DFT results

Calculations on CrVHf$_4$N$_4$ (Cm) with HSE06 hybrid DFT yield a DOS within ~0.2 eV of E$_F$ of 0.217 states/eV per atom.